DFT results

DFT (PBE) gives Mg2CdZn3O6 [No. 8] (biaxial ε∥ = +0.5%, (001) plane) (remark: doubtful: the differences between the cells may be largely numerical noise or rounding) a mean electron effective mass of 0.20 electron masses.
LAK predicts that Hf3SiO8 [Immm] (-1.5% biaxial strain in the (100) plane) has a mean electron effective mass of 0.96 electron masses.
DFT (PBEsol) predicts that Cd2Zn2S3Se [No. 156] has a mean electron effective mass of 0.12 electron masses.
DFT (PBE) gives CuScSe2 [I-42d] a mean electron effective mass of 1.21 electron masses.
DFT (PBE) predicts that TiSiSe4 [No. 3] has a mean electron effective mass of 0.84 electron masses.
DFT (PBE) gives MgCdZnO3 [No. 156] (-0.75% [1-100] uniaxial strain) a mean electron effective mass of 0.19 electron masses.
DFT-LDA predicts that SiO2 [No. 180] (+2.4% biaxial strain parallel to (0001), zero out-of-plane strain) has a mean electron effective mass of 0.67 electron masses. Experimentally, SiO2 (amorphous) has an electron mass of 0.5 m_e (film, tunnelling effective mass, thermally grown thin oxide, Fowler-Nordheim tunnelling).
DFT-LDA gives MgTe [P63mc] a mean electron effective mass of 0.16 electron masses.
DFT (PBE) gives ordered Ge0.25Si0.75O2 [No. 65] (biaxial ε∥ = -1.5%, (001) plane) a mean electron effective mass of 0.43 electron masses.
PBE+D3 gives Cd3Sn3SSe5 [No. 156] a mean electron effective mass of 0.74 electron masses.
DFT (PBEsol) gives ordered TlCl0.5Br0.5 [No. 74] a mean electron effective mass of 0.33 electron masses.
DFT-LDA predicts that zincblende AlAs [No. 216] (+2.4% [001] uniaxial strain) has a mean electron effective mass of 0.32 electron masses. In experiments on unstrained AlAs (zincblende, F-43m), the electron mass is 0.35 m_e (300 K).